r2SCAN+D3(BJ) gives hexagonal mercury monoxide (+2.4% uniaxial strain along [0001], other dimensions held) (remark: without LO-TO splitting) a highest optical phonon frequency at Γ of 602 cm⁻¹. HSE06 predicts that Rh2AuZn3 in Cmmm (remark: without LO-TO splitting) has a highest optical phonon frequency at Γ of 221 cm⁻¹. PET-OMat-S (machine-learned potential) gives LaNi$_2$Ga$_2$ in I4/mmm, #139 (on the lattice of LaAg2Ga2) (remark: without LO-TO splitting) a highest optical phonon frequency at Γ of 185 cm⁻¹. PET-OMAD-S (machine-learned potential) predicts that TiAlSi in P-62m, #189 (remark: without LO-TO splitting) has a highest optical phonon frequency at Γ of 447 cm⁻¹. HSE06 predicts that K$_2$SrCd$_2$S$_4$ in C2/m, #12 (on the lattice of K2SrZn2S4) (remark: without LO-TO splitting) has a highest optical phonon frequency at Γ of 322 cm⁻¹. PET-OMAD-S (machine-learned potential) gives Ga2Te5 in I4/m (remark: without LO-TO splitting) a highest optical phonon frequency at Γ of 223 cm⁻¹. vdW-DF-C09 gives Ag5Al in P4/mmm (+1.5% uniaxial strain along [100]) (remark: without LO-TO splitting) a highest optical phonon frequency at Γ of 266 cm⁻¹. optB88-vdW predicts that LiScCl$_4$ in P2/m, #10 (remark: without LO-TO splitting) has a highest optical phonon frequency at Γ of 370 cm⁻¹.